Task: estimate the PET-OMat-S (machine-learned potential) result for trigonal Ta2WCo9 [P-3m1].
Answer: formation energy -0.18 eV per atom

Q: What does PBEsol give for a neutral Al-on-Mn antisite (Al_Mn) in tetragonal MnCo2Al3 [P4/mmm] (24-atom supercell, elemental reference states)?
A: The formation energy is 0.79 eV.

Q: What does HSE06 give for a neutral Zr-on-Al antisite (Zr_Al) in tetragonal ZrCr2Al4 [I4/mmm] (28-atom supercell, elemental reference states) (remark: doubtful: it includes the strain energy of another functional's geometry)?
A: The formation energy is 1.46 eV.

Task: estimate the r2SCAN+SOC result for a (100) slab of tetragonal Y4SiGeS2 [I-4m2] (8.5 Å thick layer).
Answer: density of states within about 0.2 eV of the Fermi level 0.171 states/eV per atom

Q: What does r2SCAN give for Ni substituting for Al (14-fold site) in Ru2PtAl3 [Cmmm] (1 in 12)?
A: The substitution energy is 2.40 eV.

Task: estimate the vdW-DF3-opt2 result for a (100) slab of tetragonal Sr2Ca2SbBiO [I4mm] (9.5 Å thick layer).
Answer: ionization potential 2.99 eV

Q: What does r2SCAN+D3(BJ) give for a sheet of Li2PtBr6 [P-31m] (2 layers)?
A: The ionization potential is 7.28 eV.

Task: estimate the HISS result for trigonal La6CoTe2 [P31m].
Answer: density of states within about 0.4 eV of the Fermi level 0.819 states/eV per atom

Task: estimate the rVV10 result for monoclinic CuNb2Se6 [C2/m].
Answer: bulk modulus 40 GPa

Q: What does MACE-MPA-0 (machine-learned potential) give for a neutral B interstitial in La2AgSi2 [P4/mbm] (30-atom cell, from the pure elements)?
A: The formation energy is 0.90 eV.

Task: estimate the HSE06 result for substitutional As on the Te site (As_Te) (next to 4 Hg) in tetragonal CdHg4Te5 [I-4] (1 in every 15 substituted).
Answer: substitution energy 1.29 eV

Q: What does r2SCAN give for substitutional Re on the Ta site (Re_Ta) in orthorhombic TaVO5 [Pnma] (1 in every 4 substituted)?
A: The net spin moment of the cell is 2 μB.

Q: What does TASK give for L12 Pt3Ag [Pm-3m]?
A: The density of states within about 0.4 eV of the Fermi level is 0.786 states/eV per atom.

Q: What does r2SCAN give for a (100) slab of monoclinic HfAu5 [C2/m] (13.2 Å thick layer)?
A: The surface energy is 1.12 J/m².

Q: What does r2SCAN+SOC give for the (100) surface of InAl4N5 [I-4] (7.1 Å film)?
A: The surface energy is 3.56 J/m².

Q: What does DD-r2SCANH give for tetragonal CsHS [I4/m]?
A: The computed widest gap near the Fermi level is 5.797 eV and the computed gap between filled and empty levels is 5.797 eV.

Task: estimate the HSEsol+SOC result for substitutional Ga on the Zn site (Ga_Zn) in tetragonal LaPt2Zn2 [I4/mmm] (25% Ga-doped).
Answer: density of states within about 0.4 eV of the Fermi level 0.408 states/eV per atom

Q: What does PBEsol give for a (100) slab of tetragonal Pt4Sn [I4/m] (9.4 Å thick layer)?
A: The density of states within about 0.2 eV of the Fermi level is 0.808 states/eV per atom.

Task: estimate the r2SCAN result for a (0001) slab of rhombohedral Ag8Cu [R-3] (20.8 Å thick layer).
Answer: work function 4.34 eV

Q: What does r2SCAN give for substitutional Au on the Zn site (Au_Zn) (site 2 of 2) in orthorhombic Zn3V2O8 [Cmce] (1 in every 6 substituted)?
A: The net spin moment of the cell is 1 μB and the largest spin moment on one atom is 0.500 μB.

Q: What does PBEsol give for a (001) slab of monoclinic Ag4Al3 [C2/m] (13.0 Å thick layer)?
A: The work function is 4.09 eV.

Task: estimate the r2SCAN result for a neutral Pt-on-Nb antisite (Pt_Nb) (8-fold site) in hexagonal Nb5Pt3O [P63/mcm] (36-atom supercell).
Answer: density of states within about 0.4 eV of the Fermi level 0.637 states/eV per atom

Task: estimate the HSEsol result for cubic Nb6CuPb [Pm-3] (remark: doubtful: it includes the strain energy of another functional's geometry).
Answer: energy of mixing from Nb3Cu and Nb3Pb in the Pm-3n structure 64.29 meV/atom

Task: estimate the BEEF-vdW result for monoclinic Ti5Ni5Ge6 [Pm].
Answer: density of states within about 0.4 eV of the Fermi level 0.700 states/eV per atom